Within LAK on r²SCAN geometries, Pb-doped 3C-SiC (F-43m, 7.6×10²⁰ cm⁻³, 1.56% of C sites substituted) (periodic array of neutral dopants, at the undoped r2SCAN lattice, no spin-orbit coupling) (remark: not checked against measurements) is found to have a calculated centroid of the Pb p-derived gap state above the VBM of 1.14 eV, a calculated bottom of the Pb p level in the gap, above the valence band edge of 0.77 eV, a calculated maximum energy of the Pb p level in the gap above the VBM of 1.43 eV, an occupancy f of the Pb-p gap level of 100 % and a Pb character of the Pb p-like in-gap state of 32 %.